DFT results

SiC [F-43m], N replacing C at a full screw dislocation, Burgers vector 1/2⟨110⟩, line along ⟨110⟩, core structure: glide set, reconstructed with a double period, one defect per 12.3 Å of line by r2SCAN → nearest-neighbor distance of N at the dislocation core, charge state +1 1.82 Å, q_Löwdin(N) at the dislocation core, defect charge q = +1 -0.86 e, lowest-energy site to core center distance (q = +1) 3.1 Å, excess Voronoi volume, in the undecorated dislocation core, of the lowest-energy site for defect charge +1 -4.9 %